## YMg3Cu2 in No. 194
r2SCAN results
bulk modulus: 60 GPa

## C16H12F3NO3 in P-1
r2SCAN+rVV10 results
electrons per atom (filled shells, C 2p): 2.6
band centre from the valence band top (filled shells, C 2p): -5.00 eV
electrons per atom (filled shells, H 1s): 0.7
band centre from the valence band top (filled shells, H 1s): -5.91 eV
electrons per atom (filled shells, O 2p): 4.7
band centre from the valence band top (filled shells, O 2p): -2.88 eV

## Rb2CeScSe4 in No. 10
r2SCAN+rVV10 results
nearest neighbours (Sc–Se): 2.76 Å
nearest neighbours (Ce–Se): 2.95 Å
nearest neighbours (Rb–Se): 3.34 Å

## La2Ga5Al in Amm2
r2SCAN results
permittivity at 633 nm (ε1): -12
permittivity at 633 nm (ε2): 29

## Cs2RaNb2O7 in No. 12
r2SCAN results
computed least direct gap with spin-orbit coupling: 2.89 eV

## Ba5Ga2 in No. 72
r2SCAN results
states at the Fermi level per eV per atom of its element (Ba 5d): 0.23
states at the Fermi level per eV per atom of its element (Ga 4s): 0.008
states at the Fermi level per eV per atom of its element (Ga 4p): 0.35

## FeRhIrZn in No. 216
r2SCAN + spin-orbit coupling results
orbital moments (spins along a, Fe): 0.075 μB
orbital moments (spins along a, Rh): 0.020 μB
orbital moments (spins along a, Ir): 0.032 μB

## Ca2PtSnO6 in P21/c
r2SCAN results
electrons per atom (filled shells, O 2p): 5.1
band centre from the valence band top (filled shells, O 2p): -3.13 eV

## BaTiSiO5 in No. 15
r2SCAN results
distance to the next valence band: 0.07 eV

## K3NpPu3Se8 in R-3m
r2SCAN+rVV10 results
energy above hull: 11 meV/atom
cohesive energy: 4.48 eV/atom
density: 5.99 g/cm³

## Sr2Ag5In4 in No. 69
r2SCAN results
mean Bader basin volume (Sr): 21.8 Å³
mean Bader basin volume (Ag): 25.5 Å³
mean Bader basin volume (In): 26.1 Å³

## CsKZnI4 in No. 11
r2SCAN+rVV10 results
electrons per atom (filled shells, I 5p): 5.6
band centre from the valence band top (filled shells, I 5p): -1.20 eV